formula	symmetry	case	measured	theory	remark	result
Pt<sub>2</sub>S<sub>6</sub>V	No. 148	spins alternating (10-11) planes	-	r2SCAN+rVV10	-	largest spin moment on one atom 1.179 μB
AuPd<sub>2</sub>Te<sub>6</sub>	No. 162	-	-	DFT (PBEsol)	-	energy of formation -0.3 eV per atom
1T-manganese ditelluride	-	-	MnTe2 (Pa-3): formation enthalpy -30 kcal/mol (298 K)	HSE06 hybrid DFT	doubtful: it includes the strain energy of another functional's geometry	energy of formation -0.3 eV per atom
Mg2PN3	Cmc21	-0.75% uniaxial strain along [001]	-	N12	-	median energy of the optical transitions 9.250 eV; energy relative to the unstrained cell 0.349 meV/atom; uniaxial stress, positive in tension -1.268 GPa
Cd<sub>2</sub>S<sub>2</sub>SnTe	No. 164	-	-	DFT (PBEsol)	-	energy of formation -0.4 eV per atom
Ag<sub>2</sub>Cl<sub>4</sub>CuLi	No. 38	-	-	DFT (PBEsol)	-	volume 22 Å³ per atom
C<sub>2</sub>FeSc	No. 129	-	-	DFT (PBEsol)	-	density of states within about 0.2 eV of the Fermi level 0.469 states/eV per atom; spin polarisation near the Fermi level -37.40 %; shear modulus (Hill average) 96.88 GPa; Young's modulus (Hill average) 252.1 GPa; elastic constant C11 336.1 GPa; elastic constant C12 158.6 GPa
NbRuAl	Amm2	-	-	DFT-LDA	-	density of states within about 0.4 eV of the Fermi level 0.913 states/eV per atom